Al₃InAs₂Sb₂(112̄0) surface in R3m, 10.6 Å thin film by DFT (LDA) -> valence band maximum below the vacuum level 5.08 eV
AlMo₄GeC₂ in P6̄m2, neutral N interstitial (Nᵢ), 32-atom cell, chemical potentials of the pure elements by DFT-PBEsol -> E_form -1.27 eV
Ni₇Fe₂Y₂La in C2 by DFT-PBEsol -> net spin moment 0.48 Bohr magnetons per atom
NiCo₃ in Pmmn by DFT-r2SCAN -> mean density of states in a window of roughly ±0.2 eV centred on EF 0.566 states/eV per atom, spin polarisation near the Fermi level -58.63 %, largest atomic spin magnetic moment 1.843 Bohr magnetons
In₂CuAgSe₄ in I4̄2m by PET-OMAD-S (machine-learned potential) -> cell volume per atom 25.6 Å^3/atom
VNiGa in P63/mmc by PET-OMAD-S (machine-learned potential) -> cell volume per atom 12.3 Å^3/atom
SrMgLaIn in F-43m, (110) surface, 14.0 Å film by HSE03 -> E_vac − EF 3.20 eV
Ga₂V₂Nb(001) surface in C2/m, 4.8 Å thin film by vdW-DF-C09 -> E_vac − EF 3.04 eV